Crystal & Case & Method & Remark & Result \\
\hline
a-HfO$_{2}$ with an OH site density of 6.7 sites/nm² & reaction O-[C3H9Si]* + InMe3 → O-InMe2* + [C3H9Si]Me (InMe3 = trimethylindium) at a full inhibitor layer of (dimethylamino)trimethylsilane (bound by SiMe3(NMe2) + H* → SiC3H9* + C2H7N; 2.5 per nm²), less one molecule per cell,, simulation cell cross-section 1.19 nm² & optB88-vdW//r2SCAN+rVV10 & not checked against measurements; one patch of a glass that a learned potential made & transition-state level, with the zero of energy at the separated reactants 1.18 eV; reaction barrier from the adsorbed state 2.40 eV; final-state energy with products adsorbed, relative to reactants at infinite separation -0.38 eV; reaction energy from the separated reactants to the separated products 0.22 eV \\
OH-terminated a-WO$_{3}$ (4.1 OH/nm²) as a model for tungsten native oxide & reaction O-H* + Ru(EtCp)(dmpd) → O-Ru(dmpd)* + EtCpH (Ru(EtCp)(dmpd) = (2,4-dimethylpentadienyl)(ethylcyclopentadienyl)ruthenium), surface cell area 1.46 nm², p = 10 Pa & transition-state theory on rev-vdW-DF2//r2SCAN+rVV10 & this method missed its lab check on sticking probabilities; one patch of a glass that a learned potential made & log10(net TOF / s⁻¹) at 150 °C, without competing reactions -0.6; log10(net TOF / s⁻¹) at 250 °C, without competing reactions -0.8; log10(net TOF / s⁻¹) at 350 °C, without competing reactions -0.9; log10(net TOF / s⁻¹) at 450 °C, without competing reactions -1.0 \\
bare (111) face of copper & reaction Hf(MeCp)2Me2 → C14H19Hf* + H* (by C-H scission; Hf(MeCp)2Me2 = dimethylbis(methylcyclopentadienyl)hafnium) at a full inhibitor layer of butanethiol (bound by BuSH → C4H9S* + ½ H2; 6.1 per nm²), less one molecule per cell,, surface cell area 1.48 nm², p = 10 Pa & transition-state theory on r2SCAN+rVV10 & not checked against measurements; a product has no bond to the surface, and might desorb; an unconfirmed saddle; assumes that the H is carried off; with estimated vibrations & log10(net TOF / s⁻¹) at 150 °C, without competing reactions -26.5; log10(net TOF / s⁻¹) at 250 °C, without competing reactions -21.6; log10(net TOF / s⁻¹) at 350 °C, without competing reactions -18.1 \\
amorphous SiO$_{2}$ after drying, with exposed, strained Si and a free OH coverage of 1.4 per nm² & reaction O-H* + HfCl4 → O-HfCl3* + HCl, surface cell area 1.45 nm², p = 10 Pa & transition-state theory on rev-vdW-DF2//r2SCAN+rVV10 & this method missed its lab check on sticking probabilities; a lower path may exist; one patch of a glass that a learned potential made; the slab has a lower form; with estimated vibrations & log10 of the forward rate constant from the adsorbed state (s⁻¹) at 250 °C 5.9 \\
TiN(100) (clean surface) & reaction [C4H9S]* + GaCl3 → Cl* + [C4H9S]GaCl2 at a full inhibitor layer of butanethiol (bound by BuSH → C4H9S* + ½ H2; 5.6 per nm²), surface cell area 1.78 nm², p = 10 Pa & transition-state theory on rev-vdW-DF2//r2SCAN+rVV10 & not checked against measurements; from a constrained structure, not a true saddle; the reference layer relaxed to a lower form; the top may be a constrained point on the way into the layer; with estimated vibrations & Arrhenius activation energy E$_{a}$ with the adsorbed state as initial state, T = 250 °C 1.56 eV; log10 of the forward rate constant from the adsorbed state (s⁻¹) at 250 °C -3.0; log10 γ (γ = reaction probability per collision) at 250 °C -17.1 \\
bare cubic TaN(100), distorted & reaction MoOF4 → MoF4* + O*, 1.54 nm² cell & RPBE//r2SCAN+rVV10 & not checked against measurements; a structure isn't fully relaxed; its electronic state is in doubt; other bonds change too; the ideal slab's distortion is peculiar to this cell & final-state energy with products adsorbed, relative to reactants at infinite separation -4.47 eV \\
disordered RuO2 layer on Ru(0001), with 3.8 OH per nm² (a model of ruthenium's native oxide) & reaction HfCl4 → HfCl3* + Cl* at a full inhibitor layer of 3-hexyne (bound by hexyne → C6H10*; 0.6 per nm²), 1.57 nm² cell & r2SCAN+rVV10 & one patch of a glass that a learned potential made & Bader charge of the reacting Ru atom at the transition state 1.16 e; Bader charge of the reacting O atom at the transition state -1.02 e; Bader charge of the reacting Hf atom at the transition state 2.53 e; Bader charge of the reacting Cl atom at the transition state -0.55 e \\
bare (0001) face of cobalt & dicarbonyl(cyclopentadienyl)cobalt adsorbed on a full inhibitor layer of acetylacetone (enol) (bound by Hacac → C5H7O2* + ½ H2; 2.7 per nm²), simulation cell cross-section 1.47 nm² & rev-vdW-DF2//r2SCAN+rVV10 & not checked against measurements & non-dissociative adsorption energy (negative if bound) -0.47 eV \\
bare Ru(0001) & reaction HfCl4 → HfCl3* + Cl* at a full inhibitor layer of butyltrihydroxysilane (bound by Si(nBu)(OH)3 → SiC4H11O3* + ½ H2; 5.1 per nm²), 1.57 nm² cell, gas at 10 Pa & transition-state theory on optB88-vdW//r2SCAN+rVV10 & not checked against measurements; from a constrained structure, not a true saddle; the inhibitors move aside, over an unknown barrier; the top may be a constrained point on the way into the layer; the top of the way in, as none of the reaction's own was located; with estimated vibrations & Arrhenius activation energy E$_{a}$ with the adsorbed state as initial state, T = 250 °C 0.51 eV; log10 of the forward rate constant from the adsorbed state (s⁻¹) at 250 °C 7.5; log10 of the reverse rate constant in s⁻¹ at 250 °C 9.7; log10(forward TOF / s⁻¹) at 250 °C, without the back reaction -1.3 \\
bare Mo(110) & reaction [C5H14NSi]* + InCp → C5H5* + [C5H14NSi]In* (InCp = (cyclopentadienyl)indium) at a full inhibitor layer of (dimethylamino)trimethylsilane (bound by SiMe3(NMe2) → SiC5H14N* + ½ H2; 2.0 per nm²), 1.54 nm² cell & rev-vdW-DF2//r2SCAN+rVV10 & not checked against measurements; from a constrained structure, not a true saddle & transition-state level, with the zero of energy at the separated reactants 0.56 eV; reaction barrier from the adsorbed state 0.92 eV \\
Si$_{0.5}$Ge$_{0.5}$(100)-2×1 surface with one hydrogen atom bonded to each end of every dimer & reaction RuCp2 → Ru(C5H5)* + C5H5* (RuCp2 = bis(cyclopentadienyl)ruthenium), surface cell area 1.22 nm², p = 10 Pa & transition-state theory on r2SCAN+rVV10 & this method missed its lab check on sticking probabilities; a lower path may exist; one random arrangement of the alloy; other bonds change too; the saddle covers only part of the step; with estimated vibrations & log10 of the frequency factor for reaction of the adsorbed molecule in s⁻¹ at 250 °C 12.8; log10 of the forward rate constant from the adsorbed state (s⁻¹) at 250 °C -16.3 \\
bare (111) face of platinum & MoCl5 adsorbed on a full inhibitor layer of pyridine (bound by pyridine → C5H4N* + ½ H2; 4.2 per nm²), less one molecule per cell,, simulation cell cross-section 1.67 nm² & transition-state theory on r2SCAN+rVV10 & not checked against measurements; the inhibitors move aside, over an unknown barrier; with estimated vibrations & Arrhenius activation energy E$_{a}$,des for desorption of the intact molecule, T = 400 °C 2.33 eV; log10(A$_{des}$ / s⁻¹) for molecular desorption at 400 °C 18.2; log10 of the first-order rate constant for molecular desorption in s⁻¹ at 250 °C -4.3; log10 of the first-order rate constant for molecular desorption in s⁻¹ at 400 °C 0.7; log10 of the first-order rate constant for molecular desorption in s⁻¹ at 550 °C 3.9 \\
W(110), with half a layer of O in threefold hollows (2×1) & MoCl5 adsorbed on a full inhibitor layer of (dimethylamino)trimethylsilane (bound by SiMe3(NMe2) → SiC3H9* + C2H6N*; 1.2 per nm²), less one molecule per cell,, 1.70 nm² cell & r2SCAN+rVV10 & - & nearest-neighbour distance from the molecule's Cl to surface W 2.48 angstrom; nearest-neighbour distance from the molecule's Mo to surface W 2.66 angstrom; z(Mo, precursor) − z(top heavy atom, undisturbed layer) -1.4 angstrom; net QTAIM (Bader) charge of the adsorbed species -1.42 e \\
bare (111) face of rhodium & tetrakis(dimethylamido)hafnium adsorbed on a full inhibitor layer of (dimethylamino)trimethylsilane (bound by SiMe3(NMe2) → SiC5H14N* + ½ H2; 2.0 per nm²), surface cell area 0.99 nm², p = 10 Pa & transition-state theory on r2SCAN+rVV10 & not checked against measurements; r2SCAN+rVV10's magnetism here may be an artefact; with estimated vibrations & log10 of the equilibrium fractional coverage by the intact molecule at 250 °C, ignoring reactions -6.2 \\
amorphous InGaZnO4 with 6.9 OH per nm² & reaction O-H* + RuCp2 → O-Ru(C5H5)* + CpH (RuCp2 = bis(cyclopentadienyl)ruthenium), 1.16 nm² cell & r2SCAN+rVV10 & not checked against measurements; one patch of a glass that a learned potential made; the slab has a lower form & final-state energy with products adsorbed, relative to reactants at infinite separation 0.10 eV; reaction energy from the separated reactants to the separated products 1.80 eV; ΔE, separated reactants → separated products, annealed surface 1.64 eV; ΔE$_{des}$ (gaseous product) 1.70 eV \\
amorphous Ta2O5 with 4.7 OH per nm², carrying the product of O-H* + Ru(acac)3 → O-Ru(acac)2* + Hacac & reaction Ru(acac)2* + H2 → RuH(acac)* + Hacac, simulation cell cross-section 1.27 nm² & HSE06-D3(BJ)//r2SCAN+rVV10 & not checked against measurements; a structure isn't fully relaxed; one patch of a glass that a learned potential made; the slab has a lower form & final-state energy with products adsorbed, relative to reactants at infinite separation 0.48 eV; reaction energy from the separated reactants to the separated products 0.98 eV \\
amorphous TiO2 with 4.1 OH per nm², carrying the product of O-H* + Ru(chd)(CO)3 → O-Ru(CO)3(chd·H)* & reaction Ru(CO)3(chd·H)* + H2 → RuH(CO)3* + chd·H2, surface cell area 1.46 nm², p = 10 Pa & transition-state theory on ωB97M-V//r2SCAN+rVV10 & not checked against measurements; one patch of a glass that a learned potential made & log10(net TOF / s⁻¹) at 150 °C, without competing reactions -7.8; log10(net TOF / s⁻¹) at 250 °C, without competing reactions -5.7; log10(net TOF / s⁻¹) at 350 °C, without competing reactions -4.2; log10(net TOF / s⁻¹) at 450 °C, without competing reactions -3.2 \\
unpassivated (111)-oriented CoSi$_{2}$ with a terminal Si-Co-Si trilayer & reaction HfCl4 → HfCl3* + Cl* at a full inhibitor layer of butanethiol (bound by BuSH → C4H9S* + H*; 3.6 per nm²), surface cell area 1.10 nm², p = 10 Pa & transition-state theory on r2SCAN+rVV10 & not checked against measurements; an unconfirmed saddle; the product can fall back, so it assumes a further step that takes 1 s; with estimated vibrations & log10(net TOF / s⁻¹) at 150 °C, without competing reactions -15.8; log10(net TOF / s⁻¹) at 250 °C, without competing reactions -15.3; log10(net TOF / s⁻¹) at 350 °C, without competing reactions -14.9 \\
H-terminated Si(100)-(2×1), one H per surface dimer atom & reaction MoO2(acac)2 → MoC10H14O5* + O* (MoO2(acac)2 = bis(acetylacetonato)dioxomolybdenum), simulation cell cross-section 2.36 nm² & r2SCAN+rVV10 & - & O-Si distance at the transition state (a bond that the reaction forms, shorter of two) 1.76 Å; O-Si distance at the transition state (a bond that the reaction forms, longer of two) 2.74 Å; transition-state distance of the cleaved Si-Si bond 2.65 angstrom; lower bound on the saddle-point imaginary frequency 155 1/cm; zero-point correction to the activation energy measured from the separated reactants 0.00 eV \\
clean NiSi(010) (Pnma setting, b the shortest axis) & reaction MoO2Cl2 → MoOCl2* + O* at a full inhibitor layer of (dimethylamino)trimethylsilane (bound by SiMe3(NMe2) → SiC5H14N* + ½ H2; 0.9 per nm²), simulation cell cross-section 1.13 nm² & r2SCAN+rVV10 & not checked against measurements; from a constrained structure, not a true saddle; the slab has a lower form & transition-state level, with the zero of energy at the separated reactants -2.92 eV; TS energy on the inhibited surface relative to that on the uninhibited surface, each at its best site -0.46 eV \\
hydroxylated rutile-type SnO$_{2}$(110) with 4.7 μ1-OH and 4.7 μ2-OH per nm² & reaction O-[C3H9Si]* + Ru(EtCp)2 → O-Ru(EtCp)* + [C3H9Si]EtCp (Ru(EtCp)2 = bis(ethylcyclopentadienyl)ruthenium) at a full inhibitor layer of (dimethylamino)trimethylsilane (bound by SiMe3(NMe2) + H* → SiC3H9* + C2H7N; 2.3 per nm²), less one molecule per cell,, surface cell area 1.29 nm², p = 10 Pa & transition-state theory on r2SCAN+rVV10 & not checked against measurements; a higher saddle may lie on the way; from a constrained structure, not a true saddle; may be too low, as electrons probably enter the slab's coarsely sampled conduction band; sensitive to the slab's thickness; the true top may be higher; with estimated vibrations & log10 of the frequency factor for reaction of the adsorbed molecule in s⁻¹ at 250 °C 14.4 \\
amorphous MoO$_{3}$ with an OH density of 4.1 nm⁻², as a model of native Mo oxide & reaction C2H5O* + H2 → EtOH + H* at a full inhibitor layer of ethanol (bound by EtOH + OH* → C2H5O* + H2O; 3.4 per nm²), simulation cell cross-section 1.46 nm² & r2SCAN+rVV10 & one patch of a glass that a learned potential made & zero-point correction to the activation energy measured from the separated reactants 0.14 eV \\
bare C54 TiSi$_{2}$(001) surface & reaction Hf(NMe2)4 → Hf(NMe2)3* + NMe2* (Hf(NMe2)4 = tetrakis(dimethylamido)hafnium) at a full inhibitor layer of (dimethylamino)trimethylsilane (bound by SiMe3(NMe2) → SiC3H9* + C2H6N*; 1.3 per nm²), less one molecule per cell,, simulation cell cross-section 1.57 nm² & rev-vdW-DF2//r2SCAN+rVV10 & not checked against measurements; the slab has a lower form & reaction barrier from the adsorbed state 0.46 eV \\
a-Al$_{2}$O$_{3}$ with an OH site density of 7.2 sites/nm² & reaction O-[C3H9Si]* + InMe3 → O-InMe2* + [C3H9Si]Me (InMe3 = trimethylindium) at a full inhibitor layer of (dimethylamino)trimethylsilane (bound by SiMe3(NMe2) + H* → SiC3H9* + C2H7N; 2.7 per nm²), less one molecule per cell,, surface cell area 1.11 nm², p = 10 Pa & transition-state theory on rev-vdW-DF2//r2SCAN+rVV10 & not checked against measurements; one patch of a glass that a learned potential made; the slab has a lower form; with estimated vibrations & log10(net TOF / s⁻¹) at 150 °C, without competing reactions -27.8; log10(net TOF / s⁻¹) at 250 °C, without competing reactions -23.0; log10(net TOF / s⁻¹) at 350 °C, without competing reactions -19.8 \\